ordered In0.5Al0.5N [I-42d]; DFT (r2SCAN); 2p orbital population per N atom (occupied states) 4.4; band center ε_2p − E_VBM of occupied N states -2.17 eV
Sc6BiP4 [Cmcm]; DFT (r2SCAN); mean Bader effective charge Q_B of Sc 1.54 e; mean Bader effective charge Q_B of Bi -1.71 e; mean Bader effective charge Q_B of P -1.89 e